Calculated properties

According to r2SCAN+rVV10 with HSE06 band edges, a substitutional F impurity at the Te site (FTe) in triclinic In2 Se3 Te1 Zn1 (P1) (in the growth environment that most promotes this defect) has a formation energy with Fermi level at valence band top (charge +1) of 0.39 eV, a formation energy with Fermi level at valence band top (charge 0) of 1.71 eV, a formation energy with Fermi level at valence band top (charge -1) of 2.44 eV and a formation energy with Fermi level at valence band top (charge -2) of 4.79 eV.

At the r2SCAN with HSE06 band edges level, a Se-site vacancy (VSe) in cubic Ag3 Au1 S1 Se1 (I213) (in the growth environment that most promotes this defect) shows a formation energy with Fermi level at valence band top (charge 0) of 0.94 eV and a formation energy with Fermi level at valence band top (charge -1) of 2.42 eV.

According to r2SCAN with HSE06 band edges, an interstitial H atom (H_i) in triclinic Li4 O5 W1 (P-1) (in the growth environment that most promotes this defect) (remark: further charges may be stable) has a formation energy with Fermi level at valence band top (charge +1) of -2.21 eV, a formation energy with Fermi level at valence band top (charge 0) of 1.54 eV and a formation energy with Fermi level at valence band top (charge -1) of 7.07 eV.

At the r2SCAN with HSE06 band edges level, a substitutional Be impurity at the B site (BeB) in kotoite (Mg3(BO3)2) (in the growth environment that most promotes this defect) shows a formation energy with Fermi level at valence band top (charge +1) of 1.76 eV, a formation energy with Fermi level at valence band top (charge 0) of 2.31 eV and a formation energy with Fermi level at valence band top (charge -1) of 3.92 eV.